Simulation summary

formula; space group; case; theory; remark; result; expt.
1T-HfSe2; P-3m1, #164; nanosheet, 1 monolayer; r2SCAN+rVV10; doubtful: it includes the strain energy of another functional's geometry; E_form -1.48 eV atom⁻¹; -
MgGeP2(110) surface; I-42d, #122; 6.1 Å slab; r²SCAN; -; calculated lowest direct band-gap energy E_dir 0.781 eV; bulk MgGeP2 (sphalerite, F-43m): band gap = 2.0 eV
TaFeP; Pnma; (001) surface, 6.9 Å film; GGA-PBEsol; doubtful; N(E) within ~0.2 eV of EF 0.907 states/eV per atom; -
AlGa3P3As(11-20) surface; R3m, #160; 3.9 Å slab; SCAN; -; calculated energy band gap 2.07 eV; -
SnAlAg6; Pmm2, #25; -; r²SCAN; -; N(E) within ~0.4 eV of EF 0.279 states/eV per atom; -
Ga3PSb2(010) surface; Imm2, #44; 6.3 Å slab; GGA-PBE; -; "average nearest-neighbor distance 2.506 Å; height difference between the highest and lowest nuclei in the film 4.769 Å; minimum nearest-neighbour distance 2.406 Å"; -
Bi2Sb2S3TeSe2; Pm, #6; -; r2SCAN+D3(BJ); -; average electron effective mass 0.18 mₑ; -
SnSSe; -; neutral Se vacancy in a sheet, 36-atom cell, from the pure elements; GGA-PBEsol; doubtful: it includes the strain energy of another functional's geometry; E_form 1.62 eV; -
tetragonal GeO2; -; nitrogen replacing oxygen, site fraction 1/16; DFT-LDA; doubtful: it includes the strain energy of another functional's geometry; substitution energy 4.59 eV; -
Pt3CaO4; Pm-3n, #223; -; GGA-PBE; -; E_form -1.05 eV atom⁻¹; -
3R-NbS2; R3m; Sb substituting for Nb, 14.3% Sb; GFN1-xTB (tight binding); doubtful: it relaxed to a cell whose proportions differ from the given one's by over 8%; N(E) within ~0.4 eV of EF 0.690 states/eV per atom; -
Ga2InN3(100) surface; Cmc2_1, #36; 9.9 Å slab; HSE06@PBE; -; calculated energy band gap 2.33 eV; -
PtGe2(001) surface; Pnnm, #58; 11.7 Å slab; RPBE; -; electron work function 4.29 eV; -
Ga3InSeS3; P3m1, #156; phosphorus replacing selenium, site fraction 1/4; r2SCAN+D4; -; substitution energy 1.68 eV; -
GaInO3(0001) surface; R-3, #148; 19.1 Å slab; SevenNet-l3i5 (machine-learned potential); -; surface energy γ 0.98 J/m2; -
rutile MgF2(110) surface; P4_2/mnm, #136; 9.8 Å slab; HSE06@PBE; -; E_vac − E_VBM 10.61 eV; -
Ba4Ge2Se4TeS3; Pm, #6; -; r²SCAN; doubtful; directional harmonic mean hole mass ⟨1/mh*⟩⁻¹ 0.564 mₑ; -
cubic GaAs(110) surface; -; 16.3 Å slab; GGA-PBEsol; -; CBM depth below vacuum 4.12 eV; electron affinity = 4.07 eV (single crystal, (110) face, photoelectric threshold minus gap)
ScN; -; (001) film, about 11 Å thick; LAK; -; CBM depth below vacuum 3.24 eV; -
AuNaTe(11-20) surface; P6_3/mmc, #194; 9.4 Å slab; GGA-PBE; -; CBM depth below vacuum 3.19 eV; -
InScZnO4; R3m; -; GGA-PBEsol; -; "directional harmonic mean hole mass ⟨1/mh*⟩⁻¹ 1.902 mₑ; VRH shear modulus G 53.63 GPa; VRH-averaged elastic modulus E 144.3 GPa; elastic tensor component C11 249.2 GPa; elastic tensor component C12 155.3 GPa"; -
YCu2Ge2; I4/mmm; -; GGA-PBEsol; -; "a 4.009 Å; c 10.21 Å; mass density 7.311 g/cm³; average nearest-neighbor distance 2.542 Å; minimum nearest-neighbour distance 2.406 Å"; a = 4.035, c = 10.303 Å (CeAl2Ga2 type)
LaYLuScO6; R3; -; SevenNet-l3i5 (machine-learned potential); -; mean atomic volume 16.1 A^3/atom; -
In7Pt3; Im-3m, #229; -; GGA-PBEsol; -; a 9.450 Å; a = 9.432 Å (Ir3Ge7 type)